DFT results

Within r2SCAN, trigonal CaIr2As2 (P3221) is found to have a magnetic moment per atom of 0.00 μ_B/atom.
cubic Sr4NiFe3O12 (Im-3m) was studied in r2SCAN, where its magnetic moment per atom equals 0.60 μ_B/atom.